formula, symmetry, method, formation energy [eV per atom]
Cs7NbBi2Sb2, Pmn21, r2SCAN+rVV10, -0.51
Ba2Sr2Bi3SnO12, R3, r2SCAN+rVV10, -2.15
Rb8Au2O, Cmmm, r2SCAN, -0.42
TaSiAs, P4/nmm, r2SCAN, -0.54
α-zirconium nitride iodide, Pmmn, rev-vdW-DF2, -1.51
BiPtO, P4/nmm, r2SCAN, -0.52
Gd2ZrO5, Cmcm, r2SCAN, -3.72
Cs4Al3Ti4BO16, I-42m, r2SCAN, -3.00
BaTaO3, Pm-3m, r2SCAN, -3.15
barium triselenide, P-421m, r2SCAN+rVV10, -1.27
Cd2(CN2)F2, P-3m1, HSE06, -0.93
Sc3Zr3TaN8, R-3m, r2SCAN, -1.90